r²SCAN ΔSCF on r²SCAN+rVV10 geometries gives a surface Mg atom (bonded to 4 O, and to 2 F of the adsorbate; level with the adsorbate-free surface's top heavy atom; one of 2 alike) beside reacted hexafluorobutadiene (split into C4F5 (on Mg and O) and F (on Mg)) on bare (100) face of MgO (coverage 0.71 per nm²) (remark: its lab check passed, but had no case like this; its calibration, in a metal, may not carry over; other products may be lower) a core-level Mg 2p3/2 binding energy (from the vacuum level of the adsorbate-free surface, calibrated to one measured line) of 54.20 eV.